Within DD-r2SCANH, Hf₂TeSe₄S₂ (space group C2, No. 5) is found to have a computed energy gap of 2.17 eV.